Computed values

According to DFT-r2SCAN, H at an interstitial site in amorphous In-Zn oxide (In:Zn = 5:1 at. ratio) (remark: a learned potential made the glass; the activation energy is too high, to judge by measurements; some of HISS's saddles weren't converged) has a std. dev. over samples of the long-range hopping barrier from the deepest site, charge +1 of 0.10 eV.